Calculated properties

Task: estimate the r²SCAN result for Mg<sub>2</sub>NbN<sub>3</sub> (Cmc2<sub>1</sub>, no. 36).
Answer: electronic part of the relative permittivity at the r²SCAN level 5.25

Task: estimate the r²SCAN result for TlLaSe<sub>2</sub> (R-3m, no. 166).
Answer: electronic part of the relative permittivity at the r²SCAN level 7.04